Computed values

At the ωB97X-D3(BJ) level, gaseous As(SiMe3)Cl2⁻ (doublet, anion of: dichloro(trimethylsilyl)arsine) shows a lowest Hirshfeld atomic spin density among the Cl atoms of 0.07 and a maximum Hirshfeld spin population on a single Cl atom of 0.08. At the ωB97X-D3(BJ) level, gaseous Si(SiH3)Cl3⁻ (doublet, anion of: trichloro(silyl)silane) shows a lowest Hirshfeld atomic spin density among the Cl atoms of 0.05 and a maximum Hirshfeld spin population on a single Cl atom of 0.17.